Within r2SCAN+rVV10, an isolated TiO2(101) slab of 6 cation layers cleaved from bulk anatase (I41/amd) (2 × 1 lateral supercell, no passivation, Gd_Ti ×2 and V_O ×1 per 39 Å² cell, dopants in the mid-slab layers) (remark: not checked against measurements) is found to have a ⟨ECoN⟩ of Gd of 5.55, an average Gd bond length of 2.272 Å, an average Bader charge of Gd of 2.15 e, a shortest interatomic distance d(Gd–Gd) of 3.52 Å, a distance from the O vacancy to the nearest Gd atom of 0.90 Å and a change in bond vectors far from the dopant atoms (mean) of 0.06 Å.
a vacuum-separated HfO2 (111) slab containing 6 cation planes and constructed from the non-centrosymmetric orthorhombic structure (space group Pca2_1) (P_s ∥ c, OH⁻-covered positive face and H⁺-covered negative face (1 each), 2 Gd on Hf and 1 V_O per 45 Å² cell, dopants in the surface cation layer under the H⁺) was studied in r2SCAN+rVV10 (remark: not checked against measurements; includes a lasting rearrangement of the host), where its ⟨ECoN⟩ of Gd equals 5.85, its average Gd bond length equals 2.293 Å, its average Bader charge of Gd equals 2.12 e, its shortest interatomic distance d(Gd–Gd) equals 3.51 Å, its distance from the O vacancy to the nearest Gd atom equals 1.83 Å and its change in bond vectors far from the dopant atoms (mean) equals 0.00 Å.